DFT results

With DFT (r2SCAN), we obtain for PtMn3N antiperovskite a maximum local magnetic moment of 3.39 μB, a magnetic polarization J of 0.00 T, an abs((N_↑ − N_↓)/(N_↑ + N_↓)) at EF of 0.0 % and an energy change from FM to the most stable non-FM ordering of -109 meV per magnetic atom.